With HSE06 on r2SCAN geometries, we obtain for a Ga atom (bonded to 5 O; 3.29 Å from the defect) at an O vacancy holding one H (charge +1; as H on metal; the missing O was bonded to 1 Ga and 2 Zn; nearest metals Ga at 1.5 Å, Zn at 2.0 Å, Zn at 2.6 Å, Ga at 2.9 Å and Ga at 2.9 Å) in amorphous InGaZnO4 generated with a cooling rate of 3 K/ps (remark: such values missed their lab check; a learned potential made the glass; includes a lasting rearrangement of the glass) a quadrupole coupling C_Q of ⁷¹Ga of -7.8 MHz.